First-principles data

G0W0 with the Bethe-Salpeter equation (from r2SCAN) predicts that KVMoO₆ (space group Pnma) has a calculated G0W0+BSE optical gap of 3.10 eV, an energy of the lowest-lying direct excitonic state at the G₀W₀+BSE level of 3.12 eV and a calculated exciton binding energy Eb accounted for in the optical band gap of 2.04 eV.
r2SCAN+rVV10 gives Cu3Nb4S8 (space group P2/m) a crystal density of 5.64 g cm⁻³, a decomposition energy ΔEd (compound minus competing phases) of 33 meV atom⁻¹, a cohesive energy of the solid of 5.28 eV/atom and a density of states at the Fermi level of 0.24 per eV per atom.
r2SCAN gives LiGdCuI5 (space group P-1) a calculated bandgap energy of 1.58 eV.
r2SCAN gives LaOsPO (space group P4/nmm) a ΔEf of -2.09 eV/atom.
r2SCAN+D3 predicts that HgAuSCl (space group P21/m) has an average volume per atom of 25.9 A^3/atom.
r2SCAN+rVV10 gives CsNaCoI₄ (space group P2₁) a calculated bandgap energy of 1.82 eV.
HSE06 with spin-orbit coupling predicts that kesterite Ag₂ZnSnS₄ has a calculated bandgap energy of 1.63 eV.
PBE predicts that BaY2PdO5 (space group P4/mbm) has a total magnetic moment per atom of 0.00 μB per atom.
PBE predicts that alpha-Na3Hg (space group P63/mmc) has an average volume per atom of 31.4 A^3/atom.
r2SCAN gives Mn₁₆Ge₉ (space group I4/mmm) a total magnetic moment per atom of 0.00 μB per atom.
r2SCAN predicts that Sr₂FeRuO₆ (space group I4/m) has a crystal density of 5.91 g cm⁻³.
r2SCAN gives K₃Fe₄S₆ (space group Fmm2) an average volume per atom of 22.7 A^3/atom.
r2SCAN predicts that MgHfS₃ (space group Fddd) has an average volume per atom of 20.8 A^3/atom.
r2SCAN predicts that GdFe₄Si₄ (space group P4/nmm) has a modulus of elasticity of 269 GPa.
HSE06 predicts that Li₂CaMo₂N₄ (space group R3̄m) has a calculated bandgap energy of 0.71 eV.
PBE predicts that K₄PbO₄ (space group P1̄) has a ΔEf of -1.26 eV/atom.
HSE06 predicts that Y2HfO5 (space group Cc) has an average volume per atom of 13.6 A^3/atom.
r2SCAN gives 2H-YCuO₂ a crystal density of 5.00 g cm⁻³, a decomposition energy ΔEd (compound minus competing phases) of 17 meV atom⁻¹ and a cohesive energy of the solid of 6.02 eV/atom.
r2SCAN gives LaNiSiH (space group P4/nmm) a ΔEf of -0.78 eV/atom.
r2SCAN+rVV10 gives K₂LiCoBr₆ (space group Fm3̄m) a crystal density of 3.94 g cm⁻³, a decomposition energy ΔEd (compound minus competing phases) of 62 meV atom⁻¹ and a cohesive energy of the solid of 3.02 eV/atom.
HSE06 gives CsAuBr₂Cl (space group I4/mmm) a calculated bandgap energy of 0.76 eV.
r2SCAN gives PbSbO₂I (space group P4/mmm) an average volume per atom of 21.6 A^3/atom.
When CaFe2O4 (Pnma) is measured, the formation enthalpy is -363.37 kcal/mol (298 K). LDA predicts that cubic spinel CaFe₂O₄ (compare: mixture) has a volume V calculated within the local density approximation (LDA) of 9.61 A^3/atom, a formation energy in the local density approximation of -1.952 eV/atom and a largest atomic magnetic moment in the local density approximation of 0.99 μ_B.
r2SCAN predicts that suredaite (PbSnS₃) has an exothermicity of the O₂ uptake reaction of 4.08 eV per molecule and a first-step O₂ uptake by mass of 22.7 %.